Simulation summary

1. monoclinic Sr<sub>3</sub>Al<sub>2</sub>As<sub>4</sub> in C2/c: r²SCAN+rVV10 magnetic moment 0.00 μB per atom
2. tetragonal HfCoBC in P4/nmm: DFT (r2SCAN) (remark: the magnetic order is undecided) largest atomic moment 0.13 μB, magnetisation 0.03 T, size of the spin polarisation at Fermi level 25 %, lead of parallel spins over the best other order 1 meV per magnetic atom